compound & functional & work of separation per unit area [J/m²] & shortest distance across the interface [Å] & work function difference (film minus the substrate) [eV] \\
\hline
ZrSi(010) [Cmcm] grown on LuS(100) [Fm-3m] & r2SCAN+rVV10 & 2.10 & 2.65 & 2.20 \\